1. wurtzite gallium nitride (space group P63mc, no. 186), phosphorus–arsenic complex (PN–AsN), charge +1, spin 1/2, about C1 symmetry, nucleus: Ga with 3 N at 1.92 to 1.93 Å and 1 As at 2.29 Å, 2.29 Å from the atom with the most spin, the higher in isotropic coupling's size of 2 such: HSE06 ⁶⁹Ga quadrupole coupling constant 13.9 MHz, electric field gradient asymmetry parameter 0.16, Voronoi spin population of the atom 0.001 electrons, PAW-sphere s spin population of the atom -0.002 electrons, p-projected spin magnetization within the atom's PAW sphere -0.004 electrons, d-orbital spin population in the atom's PAW sphere 0.003 electrons
2. beta-Ga2O3 (space group C2/m), C on O's site next to Ti on Ga's site, charge 0, spin 1/2, on the Ga site with 6 O at a mean 2.00 Å and the O site with 3 Ga at a mean 1.87 Å, about Cs symmetry, nucleus: Ga with 3 O at 1.86 to 1.89 Å and 1 C at 1.89 Å, 1.89 Å from the atom with the most spin, mean of 2 alike: r²SCAN on HSE06 geometries (remark: this charge is never the stable one) ⁶⁹Ga quadrupole coupling constant -30.9 MHz, Voronoi spin population of the atom 0.005 electrons